* ML MoSe2/HfTe2 interface: r²SCAN+rVV10 energy per unit area to separate the interface into unrelaxed slabs 0.266 J/m², vertical separation dz at the interface 3.59 angstrom, WF of the contact 4.88 eV, ΔE_vac on adding the sheet -0.0186 eV
* monolayer phosphorene on NbSe2: r²SCAN+rVV10 energy per unit area to separate the interface into unrelaxed slabs 0.324 J/m², vertical separation dz at the interface 3.38 angstrom, WF of the contact 5.76 eV, ΔE_vac on adding the sheet -0.499 eV